Simulation summary

| Compound | Space group | Case | Method | Remark | Energy of formation [eV/atom] | measured |
|---|---|---|---|---|---|---|
| AlGa2As3 | Imm2, no. 44 | - | optB88-vdW | doubtful: it includes the strain energy of another functional's geometry | -0.44 | - |
| epsilon-GaTe | - | - | PBEsol+D3 | doubtful: it includes the strain energy of another functional's geometry | -0.31 | GaTe (C2/m): formation enthalpy -78 kJ/mol, or -0.40421 eV/atom (298 K, calorimetry) |
| Al2Cu3Co | R-3m, no. 166 | - | PET-OMat-S (machine-learned potential) | - | 0.20 | - |
| MgZnSiO4 | Imma | - | GGA-PBEsol | - | -2.55 | - |
| ordered Zr0.5Ti0.5Se2 | P2/m, no. 10 | isolated sheet, 1 monolayer | PET-OMAD-S (machine-learned potential) | doubtful: it includes the strain energy of another functional's geometry | -1.20 | - |
| Li6VBr2Cl6 | Fm-3m | - | PET-OMat-S (machine-learned potential) | - | -1.75 | - |
| Cd4CsAs3 | R-3m, no. 166 | - | r²SCAN | - | -0.36 | - |
| InAl2GaAs3Sb | Cm | - | PET-OMAD-S (machine-learned potential) | - | -0.26 | - |
| BiSbS3 | - | isolated sheet | LAK | doubtful: it includes the strain energy of another functional's geometry | -0.30 | - |
| InSb3Te6 | Pm, no. 6 | - | PBE+D3(BJ) | - | -0.16 | - |
| NiCu5 | C2/m | - | r²SCAN | - | 0.02 | - |
| Co2FeMnP2 | Pmn2_1, no. 31 | - | SevenNet-l3i5 (machine-learned potential) | - | -0.61 | - |
| Al3B3N3SbP2 | P-62m | - | vdW-DF-cx | doubtful: it includes the strain energy of another functional's geometry | -0.28 | - |
| antifluorite Li2S | Fm-3m | - | GGA-PBE | - | -1.35 | formation enthalpy -106.7 kcal/mol, or -1.542 eV/atom (298 K) |
| ordered In0.4Al0.6As | R3m, no. 160 | - | PET-MAD-S 1.6+D3(BJ) (machine-learned potential) | - | -0.48 | - |
| Cu2NiCo5 | P2/m, no. 10 | - | GGA-PBE | doubtful: it includes the strain energy of another functional's geometry | 0.09 | - |
| HfPdBi | I4mm | - | GGA-PBE | - | -0.33 | - |
| antifluorite PtK2Cl6 | - | - | GGA-PBEsol | - | -1.28 | formation enthalpy -1238.5 kJ/mol, or -1.4262 eV/atom (single crystal, 298 K) |
| chalcopyrite AlCuTe2 | - | - | PET-OMAD-S (machine-learned potential) | - | -0.28 | - |
| Ba5Ta2Nb2O15 | P-3m1 | - | GGA-PBE | doubtful: it includes the strain energy of another functional's geometry | -2.92 | - |
| MoSnS2Se2 | Cm, no. 8 | isolated sheet, 1 monolayer | DFT-LDA | doubtful: it includes the strain energy of another functional's geometry | -0.33 | - |
| Ga2In2As3N | Fmm2, no. 42 | - | GGA-PBE | - | -0.19 | - |
| TiWC2 | R-3m, no. 166 | - | DFT-LDA | - | -0.54 | - |
| B3P2N | Cmc21 | - | DFT-LDA | doubtful: it includes the strain energy of another functional's geometry | -0.54 | - |